DFT results

rhombohedral Ti3Si4C7 (R3m), (10-10) biaxial strain, ε∥ = +2%, ε⊥ = 0 by DD-r2SCANH => calculated bandgap energy 1.3 eV
tetragonal MgVGe (P4/nmm), 4 GPa by HSE12s+SOC => calculated bandgap energy 0.0 eV
Ti4Al (I4/m), on the lattice of Zr4Al by HISS => calculated bandgap energy 0.0 eV
orthorhombic KLaSn2O6 (Imm2), in the unit cell of KLaTi2O6 by GW (G0W0 from PBEsol) => calculated bandgap energy 4.9 eV
monoclinic Na3YP2O8 (C2/m) by HSE06 => calculated bandgap energy 6.7 eV
cubic RhSi2 (Fm-3m) by WC => calculated bandgap energy 0.0 eV
monoclinic In3AlSb2Te6 (C2/m) by HSEsol => calculated bandgap energy 0.0 eV
monoclinic Be2Si2BiSb3 (C2) by PBEsol => calculated bandgap energy 0.3 eV
tetragonal LaPt2Ge2 (I4/mmm) by HISS+SOC => calculated bandgap energy 0.0 eV [experiment: LaPt2Ge2 (P21/c): band gap 0 eV (a metal, no gap)]
rhombohedral Bi2SSe2 (R-3m) by M06-SX => calculated bandgap energy 1.0 eV
tetragonal B2NP (I-42d), 6 GPa by HSE06 => calculated bandgap energy 3.4 eV
tetragonal Cs4TlBr5 (I4), ε_biax = -0.5% in the (001) plane by HSE06 => calculated bandgap energy 4.8 eV